As measured, unstrained Cd3PCl3 (phase not stated) has an optical gap of 2.7 eV (UV-visible absorption). Cd3PCl3 (Pm) (on the lattice of Cd3AsCl3) was studied in HSE06, where its calculated energy band gap equals 2.08 eV. Pt5SSe4Te5 (P3m1) was studied in N12, where its DOS within ~0.4 eV of EF equals 0.395 states/eV per atom. Within GW (G0W0 from LDA), InSH (Pm) is found to have a calculated minimum direct energy gap of 2.741 eV. Within revTPSS, GeSc2Te4 (I-4) is found to have an electron effective mass of 0.77 m_e. CdZn5 (Cmmm) was studied in MACE-MPA-0 (machine-learned potential) (remark: without LO-TO splitting), where its top zone-centre optical mode equals 137 cm-1. ordered PtS1.6Se0.4 (P-3m1) (+1% uniaxial strain along [1-100]) was studied in HSE06+D3, where its ⟨ε⊥⟩ equals -0.587 %. PbRbBr3 (Pnma) was studied in PBEsol, where its electron effective mass equals 0.57 m_e. Within TM, Hg2Pb3S4Te (R3m) (at 4 GPa) is found to have a DOS within ~0.2 eV of EF of 0.070 states/eV per atom. Within Stillinger-Weber (force field), Hg3Cd3TeS3Se2 (Cm) is found to have a volume of 27.2 Å^3/atom. C18H12ClN3O3 (P-1) (at 2 GPa) was studied in GW (G0W0 from r2SCAN), where its calculated energy band gap equals 3.75 eV. Within OFR2, Fe3B (I-42m) (+3% biaxial strain in the (001) plane) is found to have a DOS within ~0.4 eV of EF of 0.727 states/eV per atom, a spin polarisation near the Fermi level of -11.21 % and a largest single-site spin moment (m_max) of 2.149 μB. Within PBEsol, Cd2SnZn2Te5 (Cm) (Cm order with 53% unlike pairs) is found to have a D_calc of 5.705 g cm⁻³, an average nearest-neighbour interatomic distance of 2.707 Å, an a-axis lattice constant of 7.576 Å, a lattice constant b of 23.08 Å, a c of 7.935 Å and an angle between the a and c axes of the conventional cell of 111.0 degrees. NiFe2Hf3 (I4/mmm) (I4/mmm order with 56% unlike pairs) was studied in LDA (remark: doubtful: it includes the strain energy of another functional's geometry), where its E_f equals -0.42 eV/atom. Within PBEsol, Ir3SmB (Pm-3m) (+1.5% biaxial strain in the (001) plane, other dimensions held) is found to have a net magnetization of 1.01 μB per atom. Within HSEsol, NiCo5 (Cmmm) is found to have a DOS within ~0.2 eV of EF of 0.398 states/eV per atom, a spin polarisation near the Fermi level of -55.56 % and a largest single-site spin moment (m_max) of 2.099 μB. Within PBEsol, MgHg3CdSe5 (Imm2) (at 3 GPa) (remark: doubtful) is found to have an extinction coefficient κ (λ = 589 nm) of 0.832.